| Formula | Symmetry | Case | Method | Result |
|---|---|---|---|---|
| Ni₃CuAl₆ | #156 | - | PBEsol | near-Fermi-level density of states (DOS, window half-width ≈ 0.2 eV) 0.236 states/eV per atom |
| Mn₄FePd₃ | #47 | in the Mn₄FeNi₃ lattice | BEEF-vdW | net magnetic moment μ 2.00 μB per atom |
| Pb₄PSbBr₂ | #10 | - | HSE12s | calculated VBM–CBM gap 0.00 eV |
| PtNb2S6 | C2/m | -2.4% biaxial strain in the (001) plane | rev-vdW-DF2 | atomic volume 18.4 A^3/atom |
| YSc₂Ga₂N₅ | #160 | - | r2SCAN | atomic volume 11.3 A^3/atom |
| CaLaIrZn | #38 | uniaxially strained by -2.25% along [001] | HSE06 | atomic volume 24.7 A^3/atom |
| zinc-blende MgSe | F-43m | - | HSE06+BSE | median optical transition energy 5.288 eV |
| LuZnPO | #166 | - | r2SCAN | reciprocal of the direction-averaged inverse hole effective mass 0.362 m_e |